Calculated properties

YPd2Sn (Fm-3m); r²SCAN+SOC; electronic density of states near the Fermi level (within about 0.2 eV) 0.473 states/eV per atom; average band velocity magnitude at EF 5.316 10⁵ m/s
trigonal Hf3VAl2C2 (P3m1), neutral vanadium vacancy (Vac_V), 32-atom cell; DFT (PBEsol); mean radial shift ⟨Δr⟩ of the defect's first neighbours (negative if inward) 0.117 Å; largest displacement magnitude among host-lattice atoms 0.125 Å
tetragonal EuRu2As2 (I4/mmm), (101)-oriented surface, 7.7 Å film; hybrid DFT (HSE06); electronic density of states near the Fermi level (within about 0.2 eV) 0.379 states/eV per atom; spin polarization near EF 36.66 %; max. atomic spin moment ms 6.976 μB
tetragonal MgTl2SiTe4 (I-42m), neutral tellurium vacancy (V_Te), 32-atom cell, from the pure elements; PET-OMAD-S (machine-learned potential); formation energy 1.74 eV
tetragonal MgZn2Te3 (I-4m2), (100)-oriented surface, 6.5 Å film; WC; electron affinity χ 3.58 eV
tetragonal Cs2AuH5 (I4mm), barium dopant on a cesium site (Ba_Cs), 1 in 8; r²SCANh; calculated max. energy gap near EF 1.556 eV; calculated E_LUMO − E_HOMO 0.000 eV
Sc2AuAl3 (P63/mmc), (10-10) surface, 4.6 Å film; hybrid DFT (HSE06); electronic density of states near the Fermi level (within about 0.2 eV) 0.606 states/eV per atom
L12 PdCu3 (Pm-3m), Fe substituting for Cu, 1 in 24; hybrid DFT (HSE06); electronic density of states near the Fermi level (within about 0.4 eV) 0.225 states/eV per atom; spin polarization near EF -5.06 %; net spin magnetic moment per cell 3.894 μB; max. atomic spin moment ms 3.578 μB
trigonal PtCu2Al2 (P3m1), (11-20)-oriented surface, 4.1 Å film; DFT (PBEsol); γ_surf 1.50 J/m2
Sr2PtAl (R3m), (11-20) surface, 4.3 Å film; DFT (PBEsol) (remark: doubtful); electronic density of states near the Fermi level (within about 0.2 eV) 0.608 states/eV per atom
trigonal Zr3IrRhNiAl3 (P3); r²SCAN+SOC; electronic density of states near the Fermi level (within about 0.4 eV) 0.489 states/eV per atom
rhombohedral CaLa2ZrO6 (R-3), (11-20)-oriented surface, 6.0 Å film; DFT (LDA) (remark: doubtful: it includes the strain energy of another functional's geometry); γ_surf 0.99 J/m2